cubic Y2O3, (Hf_Y + Al_Y) complex, charge +1, on the Y site with 6 O at 2.25 to 2.33 Å and the Y site with 6 O at 2.28 Å, atom: Al with 4 O at 1.81 to 1.91 Å, part of the defect by r2SCAN ΔSCF (remark: such values missed their lab check, which had only other elements) => Al 2p XPS chemical shift vs. Al on the Y site (q = 0) 0.40 eV, initial-state component of the Al 2p XPS chemical shift, referenced to aluminum substituting for yttrium in the 0 charge state 0.39 eV, Al 2p XPS shift due to final-state effects (referenced to aluminum substituting for yttrium in the 0 charge state) 0.01 eV
defective monoclinic HfO2 (P21/c) containing non-charge-compensated O vacancies, 3.12% of O sites, sharing the in-plane lattice of the polar phase's (001) film at +2% biaxial strain, in the orientation where its own energy is lowest, Hf32O62 computational cell by DFT (r2SCAN) (remark: not checked against measurements) => ΔE relative to the polar Pca2_1 film -84.9 meV per formula unit
amorphous indium gallium zinc oxide with an atomic ratio of In:Ga:Zn = 2:3:1, O atom (neighbours Ga at 1.84 Å (which has 5 O), Ga at 1.87 Å (4 O)), defect-free, melt-quenched sample 5, broadened by 1 eV, energy scale aligned to the experimental peak of ZnO by r2SCAN with a full core hole (remark: not checked against measurements; a learned potential made the glass) => O K-edge absorption cross section at the 1st of 3 peaks 1.38 Mb, O K-edge absorption cross section at the 2nd of 3 peaks 0.43 Mb, absolute height of the 3rd of 3 oxygen K-edge absorption peaks 0.38 Mb
amorphous In-Zn oxide (In:Zn = 1:5), O atom (bonded to 1 In and 3 Zn; 3.09 Å from the defect) at an O vacancy holding two H (charge +2; as one H on metal and a hydroxyl; the missing O was bonded to 4 Zn; nearest metals Zn at 1.7 Å, Zn at 2.0 Å, Zn at 2.2 Å, Zn at 2.6 Å and In at 3.1 Å) by DFT (r2SCAN) (remark: not checked against measurements; a learned potential made the glass; includes a lasting rearrangement of the glass; without the cell's charged background, about 0.2 eV higher per unit of positive charge; with the core hole its sign may differ) => initial-state O 1s core-level binding energy shift relative to the O average in the defect-free film 0.14 eV, O 1s binding energy shift without final-state effects, relative to the same atom in the absence of the defect -0.09 eV
dissociation of adsorbed Nb(CH3)3Cl2 into adsorbed Nb(CH3)2Cl2 and CH3 on the Si-terminated NbSi2(10-12) surface precovered with 13.7 silicon atoms per nm², A = 1.53 nm² by r2SCAN+rVV10//rev-vdW-DF2 (remark: the same calculation in rev-vdW-DF2 missed its lab check on clean surfaces' barriers; the layer has a lower arrangement that the search missed; the barrier may be too high, as the path starts above the reactants' lowest state) => apparent activation energy relative to the gas-phase reactant -0.09 eV, difference in gas-referenced transition-state energy between the covered and clean surfaces (covered − clean) 1.42 eV
In2O3(111) (bixbyite, clean surface), Cl atom (in Cl3Hf; bonded to Hf, and to In of the surface; one of 2 alike) of reacted HfCl4 (split into Cl3Hf (on In and O) and Cl (on In)), θ = 0.56 nm⁻² by HSE06 ΔSCF on r2SCAN+rVV10 geometries (remark: its lab check passed, but had no case like this; other products may be lower) => EB(Cl 2p3/2) (adsorbate-free surface E_vac = 0, calibrated to one experimental line) 203.81 eV
1T-HfS2 in P-3m1, No. 164, Ti_Hf by DD-RSH-CAM => dNN(Ti–S) at q = 0 2.43 Å, Δr(Ti) from the lattice site, q = 0 0.00 Å, dNN(Ti–S) at q = -1 2.49 Å, Δr(Ti) from the lattice site, q = -1 0.00 Å
wurtzite GaN with Zn on 16.7% of the cation sites and Hf on 16.7% of the cation sites, (0001) film at -2% biaxial strain, one quasi-random Ga32Zn8Hf8N48 cell, lowest unconstrained path found for polarization reversal in 48 formula units by DFT (r2SCAN) (remark: not checked against measurements) => transition-state energy for polarization switching, relative to the initial polar state 98.7 meV per formula unit
C diffusion along the (10-11)[1-210] symmetric tilt grain boundary in hcp Ru by RPBE (remark: the same calculation in r2SCAN missed its lab check) => Q = E_f + Em along [1-210] (E_f = 0 if no defect must form) 0.97 eV, Q = E_f + Em along [10-1-2] (E_f = 0 if no defect must form) 1.74 eV, activation energy difference relative to bulk diffusion, along the easiest direction -0.42 eV, minimum Qgb plus segregation energy, relative to lattice diffusion -0.81 eV
a-Al2O3 with OH coverage of 7.2 nm⁻², C atom (in C16H41HfN4; bonded to 2 H, N and C; C-N 1.47 Å, C-C 1.53 Å) of reacted Hf(NEt2)4 (turned into C16H41HfN4 (with H from the slab, on O)), θ = 0.45 nm⁻² by r2SCAN on r2SCAN+rVV10 geometries (remark: one small patch, and a learned potential made the glass; the surface is metastable, as it has a lower form; other products may be lower) => initial-state Bader charge of C (no core hole) 0.36 e, Bader charge on C in the core-hole state, including the charge of the hole -0.74 e, number of electrons gained by the adsorbate on core-hole formation from Bader analysis, which overestimates the charge transfer 0.08
baddeleyite-type HfO2, (Si_Hf + C_O) complex, at the O site with 4 Hf neighbors (average distance 2.20 Å), spin moment 1 μB in the +1 charge state and 0 μB in the 0 charge state by hybrid DFT (HSE06) (remark: it has rearranged away from the named sites; one charge is never the lowest (negative U); such values missed their lab check) => lattice relaxation energy in charge state +1, starting from the relaxed structure of charge state 0 1.22 eV, S (q = +1, from the q = 0 geometry) 32, ħΩ (charge +1, +1/0 configuration coordinate) 33 meV, lattice relaxation energy in charge state 0, starting from the relaxed structure of charge state +1 1.15 eV, S (q = 0, from the q = +1 geometry) 32, ħΩ (charge 0, +1/0 configuration coordinate) 30 meV
amorphous In-Zn oxide (In:Zn = 1:3), O atom (bonded to 2 In and 2 Zn; 3.16 Å from the defect) at an O vacancy (charge +2; the missing O was bonded to 3 In and 1 Zn; nearest metals In at 2.0 Å, Zn at 2.3 Å, In at 2.4 Å, In at 2.7 Å and In at 3.5 Å) by HSE06 on r2SCAN geometries (remark: such values missed their lab check; a learned potential made the glass; includes a lasting rearrangement of the glass) => oxygen-17 quadrupolar coupling C_Q 2.64 MHz